First-principles data

1. trigonal Sc$_{2}$MoC$_{2}$N (P$\bar{3}$m1): isotropic Eliashberg theory in PBEsol isotropic Migdal–Eliashberg critical temperature 16.7 K
2. BaTi2O5 (C2/m): r²SCAN with independent particles and HSE06's gap high-frequency dielectric constant ε$_{∞}$ in the independent-particle approximation 4.75, V-number 22.4, polarization anisotropy of the absorption onset 0.44 eV, absorption coefficient at 589 nm 0.00 per μm
3. rhombohedral LuB$_{2}$C (R$\bar{3}$m): r²SCAN volume per atom 10.7 Å³/atom
4. tetragonal Ra$_{2}$BaI$_{3}$F$_{3}$ (P4/nmm): HSE06 calculated E$_{g}$ (direct) 5.19 eV
5. monoclinic Ca$_{2}$AlVO$_{6}$ (C2/m): r²SCAN (remark: without LO-TO splitting) maximum zone-center phonon frequency (no LO-TO splitting) 840 1/cm
6. CaAlTaO5 (C2/c): a calculation of effective masses (r²SCAN on HSE06's structure, without spin-orbit coupling) average effective mass of holes 3.01 m_e, electron DOS mass 1.95 m_e, lightest principal electron mass 0.56 m_e, largest principal value of the conduction-band effective mass tensor 3.53 m_e, splitting between the lowest and next conduction bands at the conduction band minimum 0.23 eV, m*$_{DOS}$,h 5.03 m_e
7. rhombohedral Ba$_{3}$Au (R$\bar{3}$m): PBEsol with the coupling to phonons electronic heat capacity coefficient γ$_{el}$ 12.01 mJ/(mol K²)
8. cubic Ag$_{3}$AuBr$_{4}$ (Pm$\bar{3}$m): r²SCAN+rVV10 volume per atom 23.5 Å³/atom
9. orthorhombic NaSiPS (I2$_{1}$2$_{1}$2$_{1}$): r²SCAN calculated density 2.22 g/cm3, energy above the convex hull of competing phases 107 meV per atom, cohesive energy (E$_{coh}$) 3.70 eV atom⁻¹
10. tetragonal barium selenate (I4$_{1}$/a), temperature: 300: r²SCAN κ$_{L}$ along the highest-κ direction at room temperature (r2SCAN, BTE) 1.47 W/(m K), Tr(κ$_{L}$)/3 of the isotopically pure material at room temperature (BTE, r2SCAN functional) 1.36 W/(m K), relative weight of four-phonon processes in the scattering of heat-conducting phonons at room temperature (r2SCAN Boltzmann transport) 27 %, MFP below which phonons contribute 50% of κ$_{lat}$ at room temperature (r²SCAN, BTE) 6.9 nm
11. orthorhombic ordered CuI$_{0.5}$Br$_{0.5}$ (Pnma): r²SCAN+D4 volume per atom 24.4 Å³/atom
12. monoclinic CoU$_{2}$S$_{5}$ (C2/c): r²SCAN inverse absorption coefficient α⁻¹ at 30.4 nm from time-dependent density functional theory 28.9 nm, inverse absorption coefficient α⁻¹ at 58.4 nm from time-dependent density functional theory 10.7 nm, 30.4 nm reflectivity calculated with time-dependent DFT 0.92 %, 58.4 nm reflectivity calculated with time-dependent DFT 13.9 %, attenuation length at λ = 30.4 nm normalized to its value at λ = 58.4 nm 2.7
13. rhombohedral MgNbN$_{2}$ (R$\bar{3}$m): r²SCAN magnetic moment 0.00 μB per atom
14. hexagonal Hf$_{2}$GeP (P6$_{3}$/mmc): PBEsol volume per atom 18.5 Å³/atom
15. rhombohedral Tl$_{2}$SrO$_{2}$ (R$\bar{3}$m): r²SCAN+rVV10 calculated density 8.56 g/cm3, energy above the convex hull of competing phases -32 meV per atom, cohesive energy (E$_{coh}$) 4.13 eV atom⁻¹
16. rhombohedral Zn$_{3}$SeS$_{2}$ (R3m): r²SCAN calculated density 4.56 g/cm3, energy above the convex hull of competing phases 13 meV per atom, cohesive energy (E$_{coh}$) 3.07 eV atom⁻¹
17. cubic LiMgPd$_{2}$ (Fm$\bar{3}$m): r²SCAN room-temperature resistivity 3.0 μΩ·cm
18. Na3Mg3CuPb2 (P-62m): r²SCAN magnetic moment 0.00 μB per atom
19. cubic Ti$_{2}$MoAl (Fm$\bar{3}$m): isotropic Eliashberg theory in PBEsol isotropic Migdal–Eliashberg critical temperature 0.5 K
20. monoclinic PbWO$_{3}$(TeO$_{3}$) (Cm): r²SCAN volume per atom 14.6 Å³/atom
21. tetragonal SrCuI$_{3}$ (I$\bar{4}$m2): HSE06 volume per atom 39.8 Å³/atom
22. rhombohedral Ca$_{2}$BiAlO$_{6}$ (R$\bar{3}$): HSE06 enthalpy of formation -2.28 eV atom⁻¹
23. orthorhombic germanium monosulfide: HSE06 calculated band-gap energy 1.71 eV [measured: band gap 1.65 eV]
24. orthorhombic bromine trifluoride (Cmc2$_{1}$): HSE06 calculated E$_{g}$ (direct) 4.45 eV
25. orthorhombic SrPtRh$_{2}$O$_{6}$ (Cmcm): r²SCAN volume per atom 14.0 Å³/atom
26. orthorhombic K$_{3}$NpO$_{4}$(OH)$_{2}$ (Pccn): r²SCAN enthalpy of formation -2.11 eV atom⁻¹
27. tetragonal Li$_{2}$MgPH (P4/mbm): r²SCAN+rVV10 calculated band-gap energy 0.62 eV
28. triclinic potassium tetraborate (P$\bar{1}$): r²SCAN+rVV10 enthalpy of formation -2.58 eV atom⁻¹ [measured: K2B4O7 (phase not stated): formation enthalpy -796.9 kcal/mol (polycrystal, 298 K, solution calorimetry)]
29. rhombohedral Cs$_{2}$Sn$_{2}$O$_{3}$ (R$\bar{3}$m): HSE06 calculated band-gap energy 1.69 eV
30. orthorhombic BaCa$_{2}$PtAu$_{3}$ (Imm2): PBE magnetic moment 0.00 μB per atom
31. orthorhombic ZrBeB$_{4}$ (Cmmm): PBE volume per atom 8.7 Å³/atom
32. tetragonal NaAgCdAs$_{2}$ (I$\bar{4}$m2): r²SCAN volume per atom 22.6 Å³/atom